First-principles data

Formula  Space group  Case  Functional  Remark  E_form [eV]
ScInYGaN₄  P2/m, No. 10  neutral In-on-Sc antisite defect, 32-atom supercell, referenced to the pure elements  PBEsol  -  4.24
LiCl  Immm, No. 71  neutral native Li interstitial, in-plane strain: +1.6% biaxial, plane: (110), cell size: 32 atoms, μ_Cl at the Cl-rich limit  TPSS  doubtful: it includes the strain energy of another functional's geometry  6.55
ordered AlAs₀.₅P₀.₅  P4̄m2, No. 115  neutral vacancy on the As sublattice, 32-atom supercell, referenced to the pure elements  revPBE  doubtful: it includes the strain energy of another functional's geometry  3.63
ZrMo₂  I4₁/amd, No. 141  neutral vacancy on the Zr sublattice, in-plane strain: -0.8% biaxial, plane: (001), cell size: 24 atoms, μ_Mo at the Mo-rich limit  r²SCAN  -  5.23
chalcopyrite MgSiAs₂  I4̄2d, No. 122  neutral interstitial Li, 32-atom supercell, referenced to the pure elements  PBE+D4  doubtful: it includes the strain energy of another functional's geometry  0.57
rock-salt ZrN  -  neutral vacancy on the N sublattice, zirconium-rich, 32 atoms/cell  AM05  doubtful: it includes the strain energy of another functional's geometry  -0.34
W3MoSi8  Cmmm  neutral Si vacancy (next to 3 Mo, 5 Si and 2 W), 36-atom cell, from the pure elements  r²SCAN  -  2.75
ordered Sn₀.₂₅Ge₀.₃₇₅Si₀.₃₇₅  P1, No. 1  neutral Ge-on-Sn antisite defect (next to 2 Ge, 1 Si and 1 Sn), 32-atom supercell, referenced to the pure elements  PET-MAD-S 1.6 (machine-learned potential)  -  -0.17
Ba₂TiTaO₆  P4/mmm, No. 123  neutral vacancy on the Ba sublattice, 30-atom supercell, referenced to the pure elements  PBEsol  -  3.45
PdSe2  Pa-3  neutral Pd-on-Se antisite, 24-atom cell, Pd-rich  PBEsol  -  0.46
WS₂  -  neutral S-on-W antisite defect in a sheet, sulfur-rich, 36 atoms/cell  PBEsol  -  3.24
ordered In₀.₅Al₁.₅O₃  R3, No. 146  neutral vacancy on the O sublattice (4-fold site), 40-atom supercell, referenced to the pure elements  PBE  -  4.51
LaYCu2Sb4  P4mm  neutral B interstitial, 32-atom cell, from the pure elements  r²SCAN  doubtful: it includes the strain energy of another functional's geometry  2.61
ordered Cd₀.₅Mg₀.₅S₀.₅Se₀.₅  R3m, No. 160  neutral interstitial H, 28-atom supercell, referenced to the pure elements  PBEsol  doubtful  2.11
CaCuF4  I4/mcm  neutral H interstitial, 24-atom cell, from the pure elements  r²SCAN  doubtful: it includes the strain energy of another functional's geometry  0.48
AgCuAl₂O₄  P6̄m2, No. 187  neutral vacancy on the Ag sublattice, 32-atom supercell, referenced to the pure elements  r²SCAN  doubtful: it includes the strain energy of another functional's geometry  1.08
SrAl₄O₇  C2/c, No. 15  neutral native O interstitial, 24-atom supercell, referenced to the pure elements  MACE-MPA-0 (machine-learned potential)  -  0.91
Mg2STe  P3m1  neutral Te vacancy, 36-atom cell, from the pure elements  r²SCAN  -  3.14
ordered Ge₀.₅Si₂.₅N₄  Pm, No. 6  neutral vacancy on the N sublattice (site 7 of 8), 28-atom supercell, referenced to the pure elements  SevenNet-l3i5+D3(BJ) (machine-learned potential)  -  2.80
ordered NbS₁.₅Se₀.₅  P6̄m2, No. 187  neutral vacancy on the S sublattice (site 2 of 3), 36-atom supercell, referenced to the pure elements  optB88-vdW  doubtful: it includes the strain energy of another functional's geometry  2.69
Ba₂TiNbO₆  P4/mmm, No. 123  neutral vacancy on the O sublattice (next to 2 Nb), 30-atom supercell, referenced to the pure elements  PBEsol  -  6.58
InGa2AlO6  Cm  neutral Li interstitial, 30-atom cell, from the pure elements  PW91  doubtful: it includes the strain energy of another functional's geometry  -0.38
HfSTe  -  neutral vacancy on the Hf sublattice in a sheet, 36-atom supercell, referenced to the pure elements  PBE  doubtful: it includes the strain energy of another functional's geometry  3.97
Ga₅AlN₆  Cm, No. 8  neutral vacancy on the N sublattice (site 6 of 6), 24-atom supercell, referenced to the pure elements  PET-OMat-S+D3(BJ) (machine-learned potential)  -  3.10